Ga₁₂PtY₄ (space group Im3̄m, no. 229) (r2SCAN structure) was studied in r2SCAN, where its average Fermi velocity equals 6.97 ×10⁵ m/s.